Calculated properties

According to r2SCAN+rVV10, monoclinic TaFeTe4 (space group C2/m) has an electrons per atom (filled shells, Te 5p) of 4.2 and a band centre from the Fermi level (filled shells, Te 5p) of -3.39 eV. At the r²SCAN level, tetragonal Zn2ZrHf (space group P4/mmm) shows a nearest neighbours (Hf–Zn) of 2.86 Å and a nearest neighbours (Zr–Zn) of 2.86 Å. According to r2SCAN+rVV10, rhombohedral ZnNiCaSr (space group R3m) has a permittivity at 633 nm (ε1) of -7.7 and a permittivity at 633 nm (ε2) of 11. According to r2SCAN+U+rVV10, trigonal VTiHgI6 (space group P312) has an effective density of valence states at 300 K of 5e+18 per cm³, a distance to the next valence band of its spin of 0.57 eV and a distance to the valence top of the other spin of 0.02 eV. According to r2SCAN+rVV10, BaPrCuTe3 (space group Cmcm) has an electron mass (along a) of 0.29 m_e, an electron mass (along c) of 0.81 m_e and an electron mass (along b) of 0.82 m_e. According to r2SCAN+rVV10, triclinic Rb3HS (space group P-1) has a hole mass (at 8° from a) of 4.2 m_e, a hole mass (at 10° from the normal to the ac plane) of 8.3 m_e and a hole mass (at 11° from the normal to the ab plane) of 18 m_e. At the r²SCAN level, monoclinic Rh4Fe3Cr2 (space group C2/m) shows a mean Bader basin volume (Cr) of 10.7 Å³, a mean Bader basin volume (Fe) of 11.5 Å³ and a mean Bader basin volume (Rh) of 16.1 Å³. At the r²SCAN level, rhombohedral TiHf4N5 (space group R-3m) shows a states at Fermi level with spin-orbit coupling of 0.33 per eV per atom and a cohesive energy with spin-orbit coupling of 7.14 eV/atom. According to r2SCAN+rVV10, KSb2Cl7 (space group P-1) has an electron density of states mass of 2.0 m_e, an effective density of conduction states at 300 K of 7.1e+19 per cm³, a distance to the next conduction band of 0.18 eV, a hole mass of 5.1 m_e, a hole density of states mass of 5.4 m_e and an effective density of valence states at 300 K of 3.2e+20 per cm³. At the r2SCAN+rVV10 level, HgIn4Br4 (space group C2/m) shows a band centre from the valence band top (filled shells, Br 4p) of -3.05 eV. According to r2SCAN+rVV10, orthorhombic Sr6P3O (space group Cmc21) has a magnetisation of 0.030 T and a spin polarisation at Fermi level of 60 %. At the r2SCAN+U level, Mg2Mn2Ta2O9 (space group P-3c1) shows a sizes of spin moments (with spin-orbit coupling, Mn) of 4.20 μB.